Computed values

When In$_2$WO$_6$ [P4$_2$/mnm, no. 136] is calculated with r2SCAN, the density is 7.62 g/cm3 and the cohesive energy is 5.35 eV per atom.
When potassium ferrite [Pna2$_1$, no. 33] is calculated with r²SCAN+U, the energy gain of noncollinear order over the lowest collinear state is 2.3 meV per magnetic atom, the energy gain of noncollinear order at fixed geometry is 2.3 meV per magnetic atom, the noncoplanar stabilization energy relative to the most stable coplanar or collinear spin configuration is 1.1 meV per magnetic atom, the stabilization energy of the most stable spin configuration found, collinear or not, relative to the trial's own configuration is 2.3 meV per magnetic atom, the spin-spin angle θ$_{ij}$ of the nearest noncollinear pair is 108 deg and the net magnetisation per magnetic atom with non-collinear spins allowed is 0.00 μ_B.
We ran r²SCAN+rVV10 on Ga$_2$TiS$_5$ [P2$_1$/c, no. 14] and found that its calculated band gap E$_g$ is 1.20 eV.
We ran r2SCAN on Ba10(PO4)6S [P-3] and found that its density is 4.68 g/cm3, its energy above the lowest-energy combination of other phases is 11 meV atom⁻¹ and its cohesive energy is 5.83 eV per atom.
When Ag12Au4Te7Se [R3] is calculated with HSE06 with spin-orbit coupling, the difference between the direct and fundamental band gaps (HSE06+SOC) is 0.03 eV and the HSE06 energy gap without minus with spin-orbit interaction is 0.08 eV.
We ran r2SCAN on AlMo$_3$N$_5$ [Pca2$_1$, no. 29] and found that its density is 7.01 g/cm3, its energy above the lowest-energy combination of other phases is 62 meV atom⁻¹, its cohesive energy is 5.67 eV per atom and its electronic density of states at the Fermi level N(E$_F$) is 0.16 per eV per atom.
We ran r2SCAN on ordered LiGa$_{0.75}$Al$_{0.25}$Ge [I$\bar{4}$2m, no. 121] and found that its net magnetic moment μ is 0.00 Bohr magnetons per atom.
We ran r2SCAN on α-bismuth(III) oxide and found that its calculated minimum vertical gap between the valence and conduction bands is 2.96 eV. In the lab, Bi2O3 (β, tetragonal, P-421c) shows a band gap of 2.58 eV.
We ran r2SCAN on ZrAuTl [P4/nmm] and found that its E(ZrBeSi-type) − E(this structure) is -29 meV atom⁻¹.
We ran r2SCAN on MgGa$_2$GeO$_6$ [R$\bar{3}$m, no. 166] and found that its volume is 10.6 Å3/atom.
When Bi2S5 [I4] is calculated with r²SCAN+rVV10, the volume is 28.8 Å3/atom.
We ran HSE06 on Ca7Cd25Al16As16S32 [R3m] and found that its calculated minimum vertical gap between the valence and conduction bands is 1.81 eV.
When Ta$_{12}$Os$_8$C$_{11}$ [P$\bar{3}$, no. 147] is calculated with r2SCAN, the density is 16.86 g/cm3, the energy above the lowest-energy combination of other phases is 28 meV atom⁻¹, the cohesive energy is 8.37 eV per atom and the electronic density of states at the Fermi level N(E$_F$) is 0.35 per eV per atom.
We ran r2SCAN on ErHfZnSi$_2$ [P4/mbm, no. 127] and found that its density is 8.68 g/cm3, its energy above the lowest-energy combination of other phases is 111 meV atom⁻¹ and its electronic density of states at the Fermi level N(E$_F$) is 0.21 per eV per atom.
When Nb$_4$Mn$_2$Be$_5$Si [Amm2, no. 38] (double counting: fixed, bands: r2scan, kelvin: 600) is calculated with r²SCAN+DMFT at 600 K with a fixed double counting, the spectral weight on magnetic ions normalised to the total at the poorer edge of the DMFT energy gap, assigned 0 if there is no gap or a broad band sets it is 0.00 %.
When Pt$_2$TiSiS$_6$ [P2/m, no. 10] is calculated with r²SCAN+rVV10, the formation enthalpy is -0.82 eV per atom.
We ran HSE06 on LiCuPO$_4$ [Pnma, no. 62] and found that its calculated band gap E$_g$ is 3.38 eV.
When RhSCl [R$\bar{3}$m, no. 166] is calculated with r2SCAN, the net magnetic moment μ is 0.00 Bohr magnetons per atom.
We ran r2SCAN on the (221) surface of B2 MgAu [Pm-3m] and found that its surface energy γ is 1.03 J/m².
We ran r2SCAN on Be$_8$SiC$_5$ [P$\bar{4}$m2, no. 115] and found that its net magnetic moment μ is 0.00 Bohr magnetons per atom.
We ran r2SCAN on the (102) FePd$_6$Au surface [I4$_1$/amd, no. 141] and found that its surface energy γ is 1.43 J/m².
We ran r2SCAN on Cs3Au3Bi2 [C2/c] and found that its net magnetic moment μ is 0.00 Bohr magnetons per atom.
When CuNiCoFeO4 [Pbca] is calculated with r²SCAN+U, the volume is 10.4 Å3/atom.
When the (210) In$_5$SnBi$_3$ surface [P$\bar{4}$3m, no. 215] is calculated with r²SCAN+rVV10, the work function φ is 4.09 eV.